Formula & Space group & Theory & Result \\
\hline
Ba3MnThS6 & R-3c & r2SCAN+rVV10 & closest Mn–S contact distance 2.61 angstrom; closest Th–S contact distance 2.79 angstrom; closest Ba–S contact distance 3.16 angstrom \\
Zn$_{8}$Mg$_{3}$Sr$_{3}$ & Immm & r2SCAN & distance between nearest zinc atoms 2.64 angstrom; closest Mg–Zn contact distance 2.78 angstrom; closest Sr–Zn contact distance 3.22 angstrom \\
ZnRhMg & Amm2 & r2SCAN & closest Rh–Zn contact distance 2.63 angstrom; closest Mg–Zn contact distance 2.66 angstrom; closest Mg–Rh contact distance 2.67 angstrom \\
Sc10Ga3Te3 & P-62m & r2SCAN & closest Sc–Ga contact distance 2.79 angstrom; closest Sc–Te contact distance 2.83 angstrom; distance between nearest scandium atoms 2.84 angstrom \\